Calculated properties

We ran r2SCAN+D3(BJ) on Cu2Ga3 (P-3m1) and found that its DOS within ~0.2 eV of E_F is 0.356 states/eV per atom.